Computed values

GLLB-SC run on Cd4PTe2Br (Pmm2), +0.8% uniaxial strain along [100] finished: average electron effective mass = 0.11 m0
DFT (PBEsol) run on AgAl (Cmmm), at 10 GPa finished: mean density of states in a window of roughly ±0.2 eV centred on EF = 0.252 states/eV per atom, average band velocity magnitude at EF = 10.15 10⁵ m/s